Calculated properties

Crystal & Case & Method & Remark & Rh 3d5/2 binding energy (referenced to the Fermi level, calibrated to one measured line) [eV] & Rh 3d5/2 chemical shift referenced to the substrate's own Rh 3d5/2 line [eV] \\
\hline
bare Rh(111) & surface Rh atom (bonded to H and 9 Rh; 0.1 Å above the adsorbate-free surface's top heavy atom; one of 2 alike) beside the adsorbed product of the step C5H5* → C5H4* + H* (earlier: Cp is adsorbed alone), coverage 1.01 per nm² & RPBE ΔSCF on r²SCAN+rVV10 geometries & its lab check passed, but had no case like this; the product may have lower forms & 306.79 & -0.43 \\